{"compound": "IrGa", "space_group": "C2/m", "method": "DFT (r2SCAN)", "reflectance at a wavelength of 450 nm [%]": 51, "reflectance at a wavelength of 550 nm [%]": 50, "reflectance at a wavelength of 633 nm [%]": 48, "reflectance at a wavelength of 650 nm [%]": 47}
{"compound": "tetragonal CaPdAuGe", "space_group": "P4/nmm", "method": "DFT (r2SCAN)", "reflectance at a wavelength of 450 nm [%]": 46, "reflectance at a wavelength of 550 nm [%]": 50, "reflectance at a wavelength of 633 nm [%]": 44, "reflectance at a wavelength of 650 nm [%]": 46}
{"compound": "CaNiZn", "space_group": "Pnma", "method": "DFT (r2SCAN)", "reflectance at a wavelength of 450 nm [%]": 58, "reflectance at a wavelength of 550 nm [%]": 63, "reflectance at a wavelength of 633 nm [%]": 65, "reflectance at a wavelength of 650 nm [%]": 65}
{"compound": "monoclinic Ba₆Rh₂Au", "space_group": "C2/m", "method": "DFT (r2SCAN)", "reflectance at a wavelength of 450 nm [%]": 39, "reflectance at a wavelength of 550 nm [%]": 38, "reflectance at a wavelength of 633 nm [%]": 41, "reflectance at a wavelength of 650 nm [%]": 41}
{"compound": "orthorhombic HfRhGa₂", "space_group": "Cmcm", "method": "DFT (r2SCAN)", "reflectance at a wavelength of 450 nm [%]": 48, "reflectance at a wavelength of 550 nm [%]": 47, "reflectance at a wavelength of 633 nm [%]": 53, "reflectance at a wavelength of 650 nm [%]": 54}
{"compound": "orthorhombic LaAg₃Ga", "space_group": "Cmcm", "method": "DFT (r2SCAN)", "reflectance at a wavelength of 450 nm [%]": 45, "reflectance at a wavelength of 550 nm [%]": 63, "reflectance at a wavelength of 633 nm [%]": 63, "reflectance at a wavelength of 650 nm [%]": 64}
{"compound": "trigonal ytterbium oxyselenide", "space_group": "P3̄m1", "method": "DFT (r2SCAN)", "reflectance at a wavelength of 450 nm [%]": 13, "reflectance at a wavelength of 550 nm [%]": 12, "reflectance at a wavelength of 633 nm [%]": 11, "reflectance at a wavelength of 650 nm [%]": 11}
{"compound": "Ho5In3", "space_group": "P63/mcm", "method": "DFT (r2SCAN)", "reflectance at a wavelength of 450 nm [%]": 45, "reflectance at a wavelength of 550 nm [%]": 58, "reflectance at a wavelength of 633 nm [%]": 56, "reflectance at a wavelength of 650 nm [%]": 55}
{"compound": "tetragonal Ca₂TaPt₃Ge₄", "space_group": "P4̄m2", "method": "DFT (r2SCAN)", "reflectance at a wavelength of 450 nm [%]": 45, "reflectance at a wavelength of 550 nm [%]": 51, "reflectance at a wavelength of 633 nm [%]": 55, "reflectance at a wavelength of 650 nm [%]": 54}
{"compound": "tetragonal NbIr₄Al₅", "space_group": "P4/mmm", "method": "DFT (r2SCAN)", "reflectance at a wavelength of 450 nm [%]": 42, "reflectance at a wavelength of 550 nm [%]": 48, "reflectance at a wavelength of 633 nm [%]": 52, "reflectance at a wavelength of 650 nm [%]": 53}
{"compound": "tetragonal Mg₂AgAu", "space_group": "P4/mmm", "method": "DFT (r2SCAN)", "reflectance at a wavelength of 450 nm [%]": 86, "reflectance at a wavelength of 550 nm [%]": 84, "reflectance at a wavelength of 633 nm [%]": 78, "reflectance at a wavelength of 650 nm [%]": 76}
{"compound": "orthorhombic BaPd₃AsP", "space_group": "Cmcm", "method": "DFT (r2SCAN)", "reflectance at a wavelength of 450 nm [%]": 36, "reflectance at a wavelength of 550 nm [%]": 42, "reflectance at a wavelength of 633 nm [%]": 42, "reflectance at a wavelength of 650 nm [%]": 42}
{"compound": "monoclinic AgAu₂Zn₄", "space_group": "P2₁/m", "method": "DFT (r2SCAN)", "reflectance at a wavelength of 450 nm [%]": 77, "reflectance at a wavelength of 550 nm [%]": 78, "reflectance at a wavelength of 633 nm [%]": 75, "reflectance at a wavelength of 650 nm [%]": 75}
{"compound": "rhombohedral Cu₂Au₄AlSb", "space_group": "R3̄m", "method": "DFT (r2SCAN)", "reflectance at a wavelength of 450 nm [%]": 61, "reflectance at a wavelength of 550 nm [%]": 70, "reflectance at a wavelength of 633 nm [%]": 75, "reflectance at a wavelength of 650 nm [%]": 75}
{"compound": "orthorhombic Sc₅Rh₆In", "space_group": "Immm", "method": "DFT (r2SCAN)", "reflectance at a wavelength of 450 nm [%]": 32, "reflectance at a wavelength of 550 nm [%]": 43, "reflectance at a wavelength of 633 nm [%]": 55, "reflectance at a wavelength of 650 nm [%]": 56}
{"compound": "tetragonal CeCo₂Si₂", "space_group": "I4/mmm", "method": "DFT (r2SCAN)", "reflectance at a wavelength of 450 nm [%]": 38, "reflectance at a wavelength of 550 nm [%]": 50, "reflectance at a wavelength of 633 nm [%]": 53, "reflectance at a wavelength of 650 nm [%]": 53}
{"compound": "La2Ir2Al", "space_group": "Cmce", "method": "DFT (r2SCAN)", "reflectance at a wavelength of 450 nm [%]": 52, "reflectance at a wavelength of 550 nm [%]": 49, "reflectance at a wavelength of 633 nm [%]": 49, "reflectance at a wavelength of 650 nm [%]": 50}
{"compound": "orthorhombic SrMgAgZn₂", "space_group": "Imm2", "method": "DFT (r2SCAN)", "reflectance at a wavelength of 450 nm [%]": 64, "reflectance at a wavelength of 550 nm [%]": 73, "reflectance at a wavelength of 633 nm [%]": 85, "reflectance at a wavelength of 650 nm [%]": 85}
{"compound": "hexagonal SrMg₂Ag₃", "space_group": "P6/mmm", "method": "DFT (r2SCAN)", "reflectance at a wavelength of 450 nm [%]": 64, "reflectance at a wavelength of 550 nm [%]": 85, "reflectance at a wavelength of 633 nm [%]": 88, "reflectance at a wavelength of 650 nm [%]": 88}
{"compound": "theta-CuGa₂", "method": "DFT (r2SCAN)", "reflectance at a wavelength of 450 nm [%]": 70, "reflectance at a wavelength of 550 nm [%]": 67, "reflectance at a wavelength of 633 nm [%]": 65, "reflectance at a wavelength of 650 nm [%]": 65}
{"compound": "tetragonal Rh₅Ir", "space_group": "P4/mmm", "method": "DFT (r2SCAN)", "reflectance at a wavelength of 450 nm [%]": 77, "reflectance at a wavelength of 550 nm [%]": 82, "reflectance at a wavelength of 633 nm [%]": 82, "reflectance at a wavelength of 650 nm [%]": 82}
{"compound": "hexagonal CaGaGe", "space_group": "P6₃/mmc", "method": "DFT (r2SCAN)", "reflectance at a wavelength of 450 nm [%]": 50, "reflectance at a wavelength of 550 nm [%]": 50, "reflectance at a wavelength of 633 nm [%]": 54, "reflectance at a wavelength of 650 nm [%]": 54}
{"compound": "orthorhombic LaYPt₂", "space_group": "Amm2", "method": "DFT (r2SCAN)", "reflectance at a wavelength of 450 nm [%]": 47, "reflectance at a wavelength of 550 nm [%]": 44, "reflectance at a wavelength of 633 nm [%]": 37, "reflectance at a wavelength of 650 nm [%]": 36}
{"compound": "tetragonal Cu₃Al", "space_group": "P4/mmm", "method": "DFT (r2SCAN)", "reflectance at a wavelength of 450 nm [%]": 42, "reflectance at a wavelength of 550 nm [%]": 70, "reflectance at a wavelength of 633 nm [%]": 84, "reflectance at a wavelength of 650 nm [%]": 85}